Simulation summary

unsaturated bond on a Ga atom bonded to three As atoms, close to the interface of HfO2 on GaAs(110), 1.0 Å into the GaAs from interface 1, the upper (110) face of GaAs against HfO2, total charge 0, reaction: Ga• + H2 → Ga-H + H; r2SCAN + harmonic transition-state theory (remark: one path at one site in one model; the H2 is bound to the site; the released atom ends up bonded, not free; the products have a lower arrangement; only H's modes are counted; no tunnelling; not checked against measurements); kr,H/kr,D at 125 °C: 2.1; kr,H/kr,D at 400 °C: 1.7
adsorbed N2 on Rh(111); r2SCAN+rVV10//rev-vdW-DF2 (remark: the same calculation in rev-vdW-DF2 missed its lab check; the slab's lower magnetic state isn't used); chemisorption or physisorption energy (negative if bound): -0.76 eV; formation energy relative to NH3(g) and H2(g): 1.23 eV